Simulation summary

With MACE-MPA-0 (machine-learned potential), we obtain for R-phase NiTi (space group P-3, trigonal) (-0.5% axial strain in the [0001] direction) a strain energy of 0.101 meV atom⁻¹ and a uniaxial normal stress (compression negative) of -0.478 GPa.